formula  space group  functional  remark  average ε$_∞$  directionally averaged long-wavelength refractive index
Al$_2$In$_3$BN$_6$  P31m, #157  PBE  doubtful  7.388  2.718